Simulation summary

Q: What does r2SCAN give for monoclinic CdSn5S6 in C2/m?
A: The m_e* is 0.21 m₀.

Task: estimate the BLYP result for rhombohedral Al2Ca3Se6 in R3.
Answer: formation energy per atom -1.62 eV per atom